| Formula | Case | Functional | Remark | Result |
|---|---|---|---|---|
| the reaction AlHI2* → AlHI* + I* on Al/Sc-terminated Al3Sc(111) | - | rev-vdW-DF2 | this method missed its lab check | reaction barrier measured from the adsorbed reactant 0.12 eV; transition-state level on the energy profile, with the gas-phase reactant as zero -2.11 eV |
| substitutional N on the O site in amorphous In-Zn-O (In:Zn = 1:3) | E_F = E_C, relative to ½N2 and ½O2, O site bonded in the pristine host to Zn at 1.93, 2.02 and 2.03 Å and In at 2.11 Å | DD-PBE0 | a learned potential made the glass; not checked against measurements, and a related check on crystals missed; one site in one model | defect formation energy, q = +1 5.33 eV; defect formation energy, q = -1 3.36 eV |
| gas-phase dissociative electron attachment e⁻ + InMeI2 → InI2⁻ + CH3 | - | PBE0-D3(BJ)//ωB97X-D3(BJ) | not checked against measurements | 0 K thermochemical limit for the reaction -0.79 eV |
| amorphous ternary oxide containing gallium and zinc in a mole ratio of 1 to 2 | O vacancy (charge +1; the missing O was bonded to 4 Zn; nearest metals Zn at 1.8 Å, Zn at 2.0 Å, Zn at 2.1 Å, Ga at 2.9 Å and Zn at 3.0 Å) | DFT-HSE06 | not checked against measurements; a learned potential made the glass | energy above the average of the two neighbouring charge states (positive values indicate a form that is never stable) 0.62 eV |